Computed values

With vdW-DF2, we obtain for Zr4C2SSe [#187] a formation enthalpy of -1.31 eV atom⁻¹.

With rVV10, we obtain for TiMoRu3Ir3 [P4mm] a formation enthalpy of -0.32 eV atom⁻¹.

Calculations on V2Ru2Pt3Au [#69] with SevenNet-l3i5 (machine-learned potential) yield a formation enthalpy of -0.24 eV atom⁻¹.

With HSE06, we obtain for Co2PdNi3As3 [#38] a formation enthalpy of -0.20 eV atom⁻¹.

Calculations on CaCuGeSi2 [#107] with HSE06 (remark: doubtful: it includes the strain energy of another functional's geometry) yield a formation enthalpy of -0.19 eV atom⁻¹.

With r2SCAN+rVV10, we obtain for Ti2Si3C5 [#119] (remark: doubtful: it includes the strain energy of another functional's geometry) a formation enthalpy of -0.27 eV atom⁻¹.

Calculations on Ni5CuAl4 [#123] with r2SCAN yield a formation enthalpy of -0.55 eV atom⁻¹.

Calculations on ordered Sr0.5Ca0.5Se2 [#13] with SevenNet-0 (machine-learned potential) yield a formation enthalpy of -1.29 eV atom⁻¹.

Calculations on LiGaSTe [#9] with SevenNet-l3i5 (machine-learned potential) yield a formation enthalpy of -0.81 eV atom⁻¹.

With LDA, we obtain for Mn2FeSi [#216] (remark: not the ground state; doubtful: it includes the strain energy of another functional's geometry) a formation enthalpy of -0.23 eV atom⁻¹.

Calculations on CaMgAgAuCd [#20] with r2SCAN+SOC yield a formation enthalpy of -0.41 eV atom⁻¹.

Calculations on Re3S3Se2Te [Cm] with LDA yield a formation enthalpy of -0.29 eV atom⁻¹.

With mBEEF, we obtain for Zr2MoAu [P4/mmm] a formation enthalpy of -0.44 eV atom⁻¹.

Calculations on RbAcTe2 [#194] with SevenNet-0 (machine-learned potential) yield a formation enthalpy of -1.49 eV atom⁻¹.

Calculations on Fr2CuAgO4 [#38] with r2SCAN yield a formation enthalpy of -0.91 eV atom⁻¹.

With r2SCAN, we obtain for Hg2MgZn3S4Se2 [#6] a formation enthalpy of -0.78 eV atom⁻¹.

With r2SCAN, we obtain for Fr2AsP2 [Fmmm] a formation enthalpy of -0.54 eV atom⁻¹.

With PET-MAD-S 1.6+D3(BJ) (machine-learned potential), we obtain for CaCdSi [F-43m] a formation enthalpy of -0.36 eV atom⁻¹.

With MS-PBEl, we obtain for KGaS2 [I4/mcm] (remark: doubtful: it includes the strain energy of another functional's geometry) a formation enthalpy of -1.00 eV atom⁻¹.

Calculations on KCaP [P4/nmm] with PBEsol yield a formation enthalpy of -0.61 eV atom⁻¹.

Calculations on HfZr4Zn3 [#123] with r2SCAN (remark: doubtful: it relaxed to a cell whose proportions differ from the given one's by over 8%) yield a formation enthalpy of -0.23 eV atom⁻¹.

With PET-OMat-S (machine-learned potential), we obtain for CeAu2Cd [Fm-3m] a formation enthalpy of -0.60 eV atom⁻¹.

Calculations on Sb4Se4I3Cl [Cm] with HSE06+D3(BJ) yield a formation enthalpy of -0.47 eV atom⁻¹.

With HSE06, we obtain for CaBiS2Cl [#12] a formation enthalpy of -1.41 eV atom⁻¹.

Calculations on SrCaS2O8 [#164] with HSE06 yield a formation enthalpy of -2.28 eV atom⁻¹.

With PET-OMat-S (machine-learned potential), we obtain for WZrC2 [P-6] a formation enthalpy of -0.07 eV atom⁻¹.

Calculations on BaCuZn2 [R-3m] with PET-OMAD-S (machine-learned potential) yield a formation enthalpy of -0.13 eV atom⁻¹.

With HSE06, we obtain for ordered Hg0.8Mg0.2S [#166] a formation enthalpy of -0.31 eV atom⁻¹.

Calculations on Na2CdSTe [P3m1] with SOGGA yield a formation enthalpy of -0.77 eV atom⁻¹.

With r2SCAN, we obtain for WAlO4 [#12] a formation enthalpy of -2.74 eV atom⁻¹.

With HSE06, we obtain for Ra2Mg4Se5S [C2] a formation enthalpy of -1.66 eV atom⁻¹.

With r2SCAN, we obtain for MgLa2 [#139] a formation enthalpy of -0.07 eV atom⁻¹.